Simulation summary

Compound	Space group	Case	Functional	Remark	Result
Mg2Zn5O7	Cm	-	HSE06	-	lattice constant a 14.02 Å; lattice constant b 3.237 Å; lattice constant c 7.904 Å
HfTiMoNi	P4mm	(110) surface, 9.0 Å film	vdW-DF-C09	-	density of states within about 0.2 eV of the Fermi level 1.132 states/eV per atom
zirconium platinum germanide (Zr2PtGe2)	P4/mbm	(100) surface, 6.5 Å thin film	BEEF-vdW	-	electron affinity 3.73 eV
Rb2PdH2	I4/mmm	(001) surface, 6.3 Å film	MACE-MPA-0 (machine-learned potential)	-	surface energy 0.12 J/m2
NpPt	Cmcm	-	PBEsol+SOC	-	magnetic moment 1.70 μB/atom
mercury zinc selenide (HgZn2Se3)	Cc	(010) surface, 12.3 Å thin film	PET-OMat-S (machine-learned potential)	-	surface energy 0.21 J/m2
Zn2K2Rb2SiGe	Amm2	-	HSE06	-	hole mass (harmonic mean over directions) 1.036 m_e; energy of mixing from RbKZnGe and RbKZnSi in the Amm2 structure -0.033 meV/atom
titanium indium nitride (Ti2InN)	P6_3/mmc	(11-20) surface, 7.6 Å thin film	PBEsol	-	work function 3.58 eV
Bi2STeI2	-	neutral S-on-Te antisite defect in a sheet, 36-atom simulation cell	r²SCAN+D4	doubtful	ionization potential 6.39 eV
Ir-In compound IrIn2	-	(110)-oriented slab, ca. 9 Å thick, outermost indium exchanged for zinc	HSE06	doubtful	density of states within about 0.2 eV of the Fermi level 0.400 states/eV per atom
orthorhombic MgSiN2	Pna21	Ir substituting for Si, 1 in 8	HSE06	-	lattice constant a 5.351 Å; lattice constant b 6.444 Å; lattice constant c 5.041 Å; mean distance from the doped site to its 4 nearest neighbours 1.965 Å; change in volume per atom 2.771 %
TlHgInCl6	P312	-	r2SCAN	doubtful: two programs disagree under PBEsol	lattice constant c 6.943 Å
Ga3AlB4N8	Cm	neutral N vacancy (site 5 of 6), 32-atom cell, from the pure elements	HSE06	doubtful: it includes the strain energy of another functional's geometry	formation energy 2.27 eV
tantalum niobium boride (Ta3NbB4)	Pm-3m	-	PBEsol+DMFT	-	largest lasting moment of a d shell in the paramagnet 0.065 μB; largest instantaneous moment of a d shell 1.636 μB; mass enhancement of the quasiparticles 1.012
Ti-Ru-Zn compound Ti3Ru4Zn	R-3m	(11-20) surface, 8.6 Å thin film	r2SCAN	-	work function 4.62 eV
Co-Ni compound Co3Ni8	C2/m	-	EAM (force field)	without LO-TO splitting	highest zone-center phonon 323 cm-1
potassium tantalum niobium oxide (K2TaNbO6)	Cm	Zr atom occupying a Nb lattice site, 1/4 substitution	r2SCAN	doubtful: the moment doesn't fit the electron count, so bands are partly filled on this k-mesh	net spin moment of the cell 0.762 μB; largest spin moment on one atom 0.051 μB
TiCoSi4	R-3m	-	r2SCAN	-	lattice constant a 3.624 Å; lattice constant c 22.86 Å; density 4.198 g/cm³; mean distance to the nearest neighbour 2.329 Å; shortest distance between two atoms 2.250 Å
manganese boride (MnB3)	C2/m	-	r2SCAN	-	density of states within about 0.4 eV of the Fermi level 0.239 states/eV per atom; spin polarisation near the Fermi level -2.22 %; shear modulus (Hill average) 191.6 GPa; Young's modulus (Hill average) 457.2 GPa; largest spin moment on one atom 1.564 μB; Poisson's ratio (Hill average) 0.194
Mg-Sc-Zn compound MgSc3Zn	Cmcm	(010) surface, 9.5 Å thin film	PBEsol	-	density of states within about 0.2 eV of the Fermi level 1.354 states/eV per atom
zirconium titanium tin sulfide (ZrTiSn2S8)	P2/m	Te atom occupying a S lattice site (next to 2 Sn and 1 Zr), 1/16 substitution	r²SCAN+D3(BJ)	-	density of states within about 0.4 eV of the Fermi level 0.172 states/eV per atom
Cu-Al compound Cu8Al	I4/mmm	-	HSE06	-	calculated band gap 0.00 eV
La2NiRuO6	P21/c	Sb substituting for Ni, 1 in 4	PBEsol	-	substitution energy 0.03 eV
Sc-Ir-Ag compound Sc2IrAg	Fm-3m	-	HSE06	-	calculated band gap 0.00 eV